DFT results

Within r2SCAN+rVV10, trigonal bismuth indium selenide (Bi4InSe7) in P3m1 is found to have an incompressibility of 33 GPa.
Within r2SCAN, Cu8H in Fm-3m (no spin) is found to have a V/N of 10.5 Å³/atom.
Pt4BeZn3 in P4/mmm was studied in r2SCAN, where its enthalpy of formation equals -0.67 eV atom⁻¹.
SrCu2GeS4 in P3221 (gap: HSE06, wavelength: 589, thickness: 500) was studied in an independent-particle absorption spectrum (r2SCAN, shifted to HSE06's gap), where its calculated absorption onset relative to the band gap equals 0.07 eV, its refractive index at a wavelength of 589 nm equals 2.67 and its birefringence (λ = 589 nm) equals 0.014.